Simulation summary

We ran scalar-relativistic Hartree-Fock on a single gas-phase pair of neutral W and Hg atoms (lowest potential curve found, separated-atom asymptote set to zero) (remark: not checked against measurements) and found that its interatomic potential at 1 Å is 331.1 eV and its interatomic potential at 1.1 Å is 210.0 eV.

We ran ωB97M(2)//PBE0-D3(BJ) on the gas-phase reaction PCl4 → PCl3 + Cl and found that its reaction enthalpy for bond cleavage at 298 K is 83.4 kJ mol⁻¹.